Simulation summary

trigonal Ti₂Co₃Sn (P3̄m1) by r2SCAN+SOC -> magnetic anisotropy constant K 0.0095 MJ/m³, magnetocrystalline anisotropy energy 0.0016 meV per magnetic atom, anisotropy field 0.057 T, dimensionless magnetic hardness (κ) 0.26, upper bound on (BH)_max 17 kJ/m³
tetragonal MnFe₃ (I4/mmm) by r2SCAN+SOC -> magnetic anisotropy constant K -0.11 MJ/m³, magnetocrystalline anisotropy energy -0.0088 meV per magnetic atom